Computed values

Within r²SCAN, a manganese dopant on a silver site in tetragonal SrAgO2 (space group P4/mmm) (1/8 substitution) is found to have a density of states within about 0.4 eV of the Fermi energy of 0.118 states/eV per atom, a DOS spin polarization near E_F of 4.56 %, a total spin moment m_s of the cell of 3.908 μ_B and a maximum local spin moment of 3.280 μ_B.

Within GGA-PBEsol, a germanium dopant on an aluminum site in orthorhombic YMnAlS4 (space group Imma) (1/4 substitution) (remark: not the ground state; doubtful: the moment doesn't fit the electron count, so bands are partly filled on this k-mesh) is found to have a density of states within about 0.4 eV of the Fermi energy of 0.182 states/eV per atom, a DOS spin polarization near E_F of 52.75 %, a total spin moment m_s of the cell of 18.89 μ_B and a maximum local spin moment of 4.198 μ_B.

A neutral Rh vacancy in Rh2CuAl8 (space group C2/m) (33-atom cell) was studied in vdW-DF2, where its density of states within about 0.4 eV of the Fermi energy equals 0.306 states/eV per atom.

As measured, MnTe2 (pyrite, Pa-3) has an ordered moment of 5 μB (for Mn). orthorhombic MnTe2 (space group Cmcm) was studied in optB88-vdW, where its density of states within about 0.4 eV of the Fermi energy equals 0.318 states/eV per atom and its maximum local spin moment equals 3.207 μ_B.